DFT results

antifluorite Mg2Sn [Fm-3m, No. 225], (111) face, 3.9 Å film by GGA-PBEsol → surface energy 0.57 J/m2